| crystal | space group | functional | remark | magnetic moment [μB/atom] |
|---|---|---|---|---|
| Li2PbO2 | No. 12 | r²SCAN | - | 0.0 |
| Cs2Li4Mo3O12 | No. 1 | r²SCAN | - | 0.0 |
| Co3MnO4 | R-3m | r2SCAN+U | - | 0.0 |
| Fe2Cr5S8 | P-3m1 | PBE | - | 0.6 |
| CaTeO3 | No. 76 | r²SCAN | - | 0.0 |
| TiBeGe | P63/mmc | r²SCAN | - | 0.0 |
| BaFe3O6 | No. 63 | r2SCAN+rVV10 | the magnetic order is undecided | 0.4 |
| MnCl4 | No. 13 | r2SCAN+rVV10 | - | 0.0 |
| LaGd2Au2 | No. 55 | r²SCAN | - | 0.0 |
| TaMnGe | No. 62 | r²SCAN | - | 0.7 |
| MgMnO3 ilmenite | - | r²SCAN | - | 0.0 |
| FeNbI6 | C2 | r2SCAN+U+rVV10 | the magnetic order is undecided | 0.0 |
| Ca2Ag3Pb | No. 187 | r²SCAN | - | 0.0 |
| P4O8 | No. 15 | r2SCAN+D4 | - | 0.0 |
| LiLuO2 | No. 58 | HSE06 | - | 0.0 |
| EuYbAs | R3m | r²SCAN | - | 2.6 |
| TaBO4 | No. 88 | r2SCAN+rVV10 | - | 0.0 |
| SrSiTeO6 | No. 149 | r²SCAN | - | 0.0 |
| Rb3InTeI4 | No. 160 | r²SCAN | - | 0.0 |
| YMgAg | No. 189 | r²SCAN | - | 0.0 |
| Co3BeP2 | P212121 | r²SCAN | - | 0.0 |
| Cs2Ga2GeAs4 | No. 46 | r²SCAN | - | 0.0 |
| CuHgTeI | No. 51 | HSE06+D3 | - | 0.0 |
| Ba2AcTaO6 | No. 87 | r²SCAN | - | 0.0 |